Simulation summary

Compound & Symmetry & Functional & Computed VBM–CBM gap [eV] \\
\hline
Cs3ScI6 & Fm-3m & hybrid DFT (HSE06) & 3.67 \\